{"compound": "Hf₂RhGe", "space_group": "P2₁/m", "method": "r²SCAN", "ρλ along the worst axis [×10⁻¹⁶ Ω m²]": 17.5}
{"compound": "NbPdSi", "space_group": "Pnma", "method": "r²SCAN", "interband contribution to ε2 at 3 eV": 14, "interband contribution to ε2 at 5 eV": 11}
{"compound": "SnSbSe₄", "space_group": "C2/m", "method": "r²SCAN+rVV10", "interband contribution to ε2 at 0.5 eV": 0.00, "interband contribution to ε2 at 0.75 eV": 0.47, "interband contribution to ε2 at 1 eV": 3.4, "interband contribution to ε2 at 1.25 eV": 11, "interband contribution to ε2 at 1.5 eV": 3.8, "interband contribution to ε2 at 2 eV": 3.8}
{"compound": "rhodonite (CaMn₄Si₅O₁₅)", "method": "r²SCAN+U", "elastic stiffness C24 [GPa]": -6.7, "elastic stiffness C25 [GPa]": -4.1, "elastic stiffness C26 [GPa]": 4.7, "elastic stiffness C34 [GPa]": 10.9, "elastic stiffness C35 [GPa]": 8.1, "elastic stiffness C36 [GPa]": -3.8}